Simulation summary

We ran GLLB-SC on monoclinic Cd1 Mg2 Te4 Zn1 (Cm, No. 8) (-0.5% uniaxial strain along [001]) and found that its hole effective mass m<sub>h</sub>* harmonically averaged over directions is 0.425 m_0. We ran GFN1-xTB (tight binding) on WSSe (P-6m2) (remark: doubtful: it relaxed to a cell whose proportions differ from the given one's by over 8%) and found that its hole effective mass m<sub>h</sub>* harmonically averaged over directions is 1.159 m_0. When triclinic Br2 I2 Li2 Zn1 (P1, No. 1) (+2% uniaxial strain along [010]) is calculated with r2SCAN, the hole effective mass m<sub>h</sub>* harmonically averaged over directions is 1.218 m_0, the strain energy is 0.417 meV atom⁻¹ and the stress along the uniaxial loading direction (positive for tension) is 0.221 GPa. We ran mTASK on trigonal Mg2 Sr1 Te3 (P-3m1, No. 164) and found that its hole effective mass m<sub>h</sub>* harmonically averaged over directions is 0.401 m_0. When tetragonal Cd1 Pb4 S1 Se4 (I4/m, No. 87) is calculated with r2SCAN, the hole effective mass m<sub>h</sub>* harmonically averaged over directions is 0.263 m_0. We ran HSE12s on rhombohedral Na3 S1 Se3 V1 (R3m, No. 160) (remark: doubtful) and found that its hole effective mass m<sub>h</sub>* harmonically averaged over directions is 4.028 m_0. When rhombohedral Al1 Ge1 In1 Mg1 O6 (R3, No. 146) (on the lattice of MgAlInSnO6) is calculated with PBEsol, the hole effective mass m<sub>h</sub>* harmonically averaged over directions is 2.024 m_0. When monoclinic Pd1 Se3 Si1 (C2/m, No. 12) is calculated with r2SCAN+rVV10, the hole effective mass m<sub>h</sub>* harmonically averaged over directions is 1.084 m_0. When tetragonal B1 Ga1 N2 (P-4m2, No. 115) (-1% uniaxial strain along [110]) is calculated with SCAN+rVV10 (remark: doubtful: the result may have an error that comes from the set-up or the analysis), the hole effective mass m<sub>h</sub>* harmonically averaged over directions is 0.576 m_0. When tetragonal cadmium metaborate (I4/m, No. 87) (-3.6% uniaxial strain along [001]) is calculated with TASK, the hole effective mass m<sub>h</sub>* harmonically averaged over directions is 1.412 m_0. We ran AM05 on tetragonal calcium carbide (I4/mmm, No. 139) (+1.5% biaxial strain in the (001) plane) and found that its hole effective mass m<sub>h</sub>* harmonically averaged over directions is 2.212 m_0, its strain energy is 2.239 meV atom⁻¹ and its mean biaxial stress (tension positive) is 1.679 GPa. We ran r2SCAN on monoclinic C<sub>2</sub>H<sub>4</sub>N<sub>2</sub>Te<sub>2</sub> (P2<sub>1</sub>/c, No. 14) (on the lattice of C2H4N2Se2) (remark: doubtful) and found that its hole effective mass m<sub>h</sub>* harmonically averaged over directions is 0.777 m_0. We ran PBEsol on monoclinic K1 Rb1 Se5 (Cm, No. 8) and found that its hole effective mass m<sub>h</sub>* harmonically averaged over directions is 0.435 m_0. We ran LDA on rhombohedral Mg1 O6 Sc2 Si1 (R-3, No. 148) (remark: doubtful) and found that its hole effective mass m<sub>h</sub>* harmonically averaged over directions is 2.340 m_0. We ran r2SCAN+D4 on triclinic C<sub>16</sub>H<sub>4</sub>Br<sub>4</sub>N<sub>4</sub> (P-1, No. 2) (+2.4% biaxial strain in the (100) plane) (remark: doubtful) and found that its hole effective mass m<sub>h</sub>* harmonically averaged over directions is 1.514 m_0. When orthorhombic O3 Sn1 Zr1 (Amm2, No. 38) (+0.5% biaxial strain in the (010) plane) is calculated with r2SCAN, the hole effective mass m<sub>h</sub>* harmonically averaged over directions is 0.587 m_0, the strain energy is 0.308 meV atom⁻¹ and the mean biaxial stress (tension positive) is 0.899 GPa.